Simulation summary

Within ωB97M-V/SMD//B3LYP-D4 with 12 explicit outer waters, the [WO2(C9H6NO)(OH)(H2O)] species in an aqueous medium (octahedral, singlet, ligand bound by 1 phenolic O and 1 ring N; ligand, in any protonation state: 8-hydroxyquinolinate) is found to have a Σq_IAO(outer H2O) of 0.12 e. cation-deficient wurtzite Al0.75Sc0.25N with 2.08% of cation sites vacant to compensate Si on 6.25% of cation sites ((0001) film, εxx = εyy = -1%, single SQS cell (Al32Sc12Si3N48)) was studied in LDA (remark: the same calculation in r2SCAN+rVV10 missed its lab check), where its εxx^∞ (x ⊥ c) equals 5.15 and its out-of-plane optical dielectric constant (parallel to c) equals 5.41. The H_i–Si_Zr complex in baddeleyite (ZrO2) (charge +1, C1 symmetry, local vibrational mode: the 2nd highest of 6, a bend or wag of H across its bond to O) was studied in r2SCAN, where its KE(defect H)/KE(mode) equals 0.94 and its fractional contribution to the kinetic energy of the mode from one oxygen atom located 0.99 Å from the defect hydrogen equals 0.03. Within r2SCAN+rVV10, the etch step *AuCl + *Cl → AuCl2(g) (the Au is an adatom, and takes Cl from the terrace) on Au(111) whose terrace holds 3.4 Cl atoms per nm² (1.16 nm² supercell) (remark: not checked against measurements; the saddle may be that of another motion) is found to have a forward activation energy of 0.12 eV and an energy barrier of the back reaction from the adsorbed products of 0.67 eV. An O atom (bonded to 1 In and 2 Ga at 1.83 to 2.17 Å) in amorphous InGaZnO4 of low density (5.24 g/cm³) (defect-free, quenched sample 7) was studied in r2SCAN with semicore states (remark: such values missed their lab check; a learned potential made the glass; the sign means little, as η is near 1), where its ¹⁷O quadrupole coupling constant (C_Q) equals 4.90 MHz. La_i migration in hafnon (HfSiO4) (path: the lowest for long-range travel along one line, charge +3) was studied in PBEsol (remark: not checked against measurements), where its migration barrier equals 1.55 eV, its activation volume for migration (positive when the barrier increases with pressure) equals 4.5 Å³, its biaxial strain sensitivity of the activation energy for migration, (001) plane, tension positive equals -450 meV/%, its (∂Em/∂ε)_min over orientations, uniaxial stress along [100], tension positive equals -263 meV/% and its max. dE_m/dε over orientations (uniaxial stress ∥ [100], tensile ε > 0) equals -160 meV/%. a substitutional fluorine impurity (F_O) in amorphous In-Ga-Zn-O of composition In:Ga:Zn = 4:2:3 (O position with an original first shell of Ga at 1.80 Å, Zn at 1.89 Å and In at 2.14 Å, EC − EF = 0, w.r.t. ½F2 and ½O2) was studied in HSE06 (relaxed in HSE06) (remark: a learned potential made the glass; not checked against measurements; one site in one model), where its ΔEf (charge +1) equals -0.60 eV. an O vacancy with added H and F near the interface of amorphous Al2O3 on bixbyite In2O3(001) (0.1 Å deep in a-Al2O3, measured from interface 1) was studied in r2SCAN (remark: one site in one model; a nearby site is lower; a lower state of another sort isn't counted; a lower structure may be missing; not checked against measurements), where its binding energy (positive if bound) relative to a free H atom and a free F atom (charge +2 before and after) equals 8.32 eV, its binding energy (positive if bound) relative to a free H atom and a free F atom (Fermi level at the VBM of bixbyite In2O3) equals 8.32 eV, its binding energy (positive if bound) relative to a free H atom and a free F atom (Fermi level at mid-gap of bixbyite In2O3) equals 8.32 eV and its binding energy (positive if bound) relative to a free H atom and a free F atom (Fermi level at the CBM of bixbyite In2O3) equals 8.32 eV. Within r2SCAN, V_O defect in amorphous In-Ga-Zn oxide, In/Ga/Zn = 10/1/1 (177-atom supercell, sample 7) (remark: a learned potential made the glass; not checked against measurements) is found to have a mean energy over all O sites relative to the most stable form found, charge +2, each only locally relaxed of 1.56 eV and a spread (standard deviation) of the site energies over all O sites in charge state +2, each locally relaxed of 0.67 eV. rock-salt ScS (DFT-r2SCAN optimised crystal structure) was studied in r2SCAN + Boltzmann transport with a constant mean free path (remark: this method missed its lab check), where its apparent carrier conc. n_Hall at 295 K (from magnitude of avg. RH) equals 3.55 ×10²² cm⁻³ and its 295 K Hall mobility per nm of MFP equals 2.04 cm²/(V s). Within r2SCAN, a Ga atom (bonded to 5 O and 1 H; to 4 O without the defect; 1.55 Å from the defect) at an O vacancy holding one H (charge -1; as H on metal; the missing O was bonded to 1 In, 1 Ga and 2 Zn; nearest metals Ga at 1.5 Å, Zn at 1.9 Å, Zn at 2.6 Å, In at 2.7 Å and Ga at 3.6 Å) in amorphous In-Ga-Zn oxide (In:Ga:Zn = 1:3:2) (remark: such values missed their lab check; a learned potential made the glass; it may ionize in a larger cell; metals trap two of the electrons, and in HSE06 such forms are almost never as stable as charge +1) is found to have a ⁷¹Ga quadrupole coupling C_Q (eQV_zz/h) of 7.2 MHz and an electric field gradient asymmetry parameter of 0.53. Within HSE06 on r2SCAN geometries, interstitial La in amorphous SiOCN containing 11% H (in charge state +1, EF = (E_VBM + E_CBM)/2, averaged over the most favourable site per cell) (remark: not checked against measurements; the glass is a bond-switching model) is found to have a solution energy (atomic La reference) of -6.17 eV. Within transition-state theory on r2SCAN+rVV10, HfCl4 adsorbed on a full inhibitor layer of tris(dimethylamino)(methyl)silane (bound by SiMe(NMe2)3 → SiC5H15N2* + C2H6N*; 1.3 per nm²) on clean (110) surface of tungsten (1.48 nm² slab cell, gas phase at 10 Pa) (remark: not checked against measurements; with estimated vibrations) is found to have a lg θeq for molecular adsorption at 250 °C, with no reactions considered of -8.9. Within transition-state theory on r2SCAN+rVV10, bis(ethylcyclopentadienyl)ruthenium adsorbed on a full inhibitor layer of hexanethiol (bound by HexSH → C6H13S* + ½ H2; 6.1 per nm²), less one molecule per cell, on bare Cu(111) (1.48 nm² cell, gas at 10 Pa) (remark: not checked against measurements; with estimated vibrations) is found to have a lg θeq for molecular adsorption at 250 °C, with no reactions considered of -8.8. Within optB88-vdW//rev-vdW-DF2, splitting of CHCHCHCCCO* into co-products CHCHCHCC* and CO* on the (10-11) face of ruthenium (remark: not checked against measurements) is found to have a reaction energy for separately adsorbed reactants and products of -1.00 eV. the aqueous-phase F⁻ attack that cleaves the Si–N bond of the SiN_x model cluster Si(OH)F2-NHSiH3 (plus 3 explicit H2O, etchant conc. 1 M, proceeding associatively) was studied in LC-ωPBE-D3(BJ)/SMD//B3LYP-D4 (remark: this method missed its lab check), where its relative Gibbs energy of the pre-reactive complex (25 °C, separated reactants as zero) equals 17.1 kJ/mol, its Gibbs energy change at 25 °C on going from the separated reactants to transition state 1 (Si-O formation accompanied by 2 H transfers) equals 42.3 kJ/mol, its Gibbs free energy at 25 °C of adduct intermediate Int1 referenced to the infinitely separated reactants equals 20.8 kJ/mol, its TS2 free energy vs. free reactants (2 H transfers, 25 °C) equals 35.5 kJ/mol, its G(INT2, adduct) − G(separated reactants) at 25 °C equals 5.7 kJ/mol and its ΔG(isolated reactants → TS3) at 25 °C with the Si-F bond forming in TS3 equals 46.9 kJ/mol.